DFT results

| compound | symmetry | case | theory | remark | result |
|---|---|---|---|---|---|
| CaBiS2Br | C2/m | As substituting for S (4-fold site), 1 in 12 | HSE06 | doubtful | theoretical widest gap near the Fermi level 1.382 eV |
| Al$_3$AsP$_2$ | Cmc2$_1$ | Pb-on-Al substitution (site 2 of 3), 1/36 substitution | PBEsol | - | theoretical widest gap near the Fermi level 1.036 eV; theoretical gap between filled and empty levels 0.000 eV |